Simulation summary

Ba2CuTeS5 [#36] by r2SCAN+rVV10 → density 4.59 g cm⁻³
AcPd2Al3 [P6/mmm] by DFT-r2SCAN → Fermi-level density of states g(E_F) in the presence of SOC 0.41 per eV per atom